Calculated properties

Q: What does r²SCAN on HSE06 geometries give for Si$_\text{Hf}$-Ta$_\text{Hf}$ in ordered Hf$_{0.5}$Zr$_{0.5}$O$_{2}$ [Pc, #7] (polar orthorhombic phase, Hf and Zr in alternate (001) planes, charge 0, spin 1/2, about C1 symmetry, nucleus: O with 1 Ta at 2.10 Å, 2 Zr at 2.15 to 2.20 Å and 1 Hf at 2.26 Å, 2.1 Å from the atom with the most spin) (remark: this charge is never the stable one; in a test radical the isotropic part was over 25% off the all-electron value)?
A: The a$_{iso}$(¹⁷O) is -2.51 MHz and the electron–nuclear dipolar coupling constant T for ¹⁷O (A∥ = A$_{iso}$ + 2T) is -3.51 MHz.

Q: What does PBEsol on HSE06 geometries give for Ti$_\text{Zr}$ in monoclinic ZrO$_{2}$ (charge -1, spin 1/2, about C1 symmetry, nucleus: O with 2 Zr at 2.04 to 2.06 Å and 1 Ti at 2.06 Å, 2.06 Å from the atom with the most spin)?
A: The a$_{iso}$(¹⁷O) is 2.42 MHz, the electron–nuclear dipolar coupling constant T for ¹⁷O (A∥ = A$_{iso}$ + 2T) is -1.02 MHz, the oxygen-17 quadrupole coupling constant (QCC) is -0.69 MHz and the spin density integrated over the atom's Voronoi cell is 0.000 electrons.

Q: What does HSE give for Hf$_\text{Al}$-Vac$_\text{O}$ in θ-Al$_{2}$O$_{3}$ [C2/m, #12] (charge 0, spin 1/2, on the Al site with 6 O at a mean 1.93 Å and the O site with 3 Al at a mean 1.79 Å, about Cs symmetry, nucleus: O with 3 Al at 1.78 to 1.87 Å, 3.95 Å from the atom with the most spin, mean of 2 alike)?
A: The a$_{iso}$(¹⁷O) is 0.71 MHz, the electron–nuclear dipolar coupling constant T for ¹⁷O (A∥ = A$_{iso}$ + 2T) is -0.98 MHz, the oxygen-17 quadrupole coupling constant (QCC) is 2.85 MHz, the η is 0.09, the spin density integrated over the atom's Voronoi cell is 0.001 electrons and the atomic p spin population ρ$_{p}$ (PAW sphere) is 0.001 electrons.

Q: What does DD-PBE0 on HSE06 geometries give for In on Hf's site next to Nb on Hf's site in monoclinic HfO2 [P21/c] (charge -1, spin 1/2, about C1 symmetry, nucleus: O with 3 Hf at 2.15 to 2.26 Å and 1 Nb at 2.16 Å, 2.16 Å from the atom with the most spin)?
A: The a$_{iso}$(¹⁷O) is 1.39 MHz, the electron–nuclear dipolar coupling constant T for ¹⁷O (A∥ = A$_{iso}$ + 2T) is -4.07 MHz, the oxygen-17 quadrupole coupling constant (QCC) is -1.07 MHz and the spin density integrated over the atom's Voronoi cell is 0.037 electrons.